Simulation summary

compound & case & method & remark & ⁶⁷Zn C_Q [MHz] \\
\hline
amorphous InGaZnO$_4$ & Zn atom (bonded to 4 O; 3.81 Å from the defect) at an O vacancy (charge +2; the missing O was bonded to 1 Ga and 2 Zn; nearest metals Zn at 2.0 Å, Zn at 2.0 Å, Ga at 2.6 Å, Ga at 2.9 Å and In at 3.7 Å) & LAK on r2SCAN geometries & such values missed their lab check; a learned potential made the glass; includes a lasting rearrangement of the glass & -25.5 \\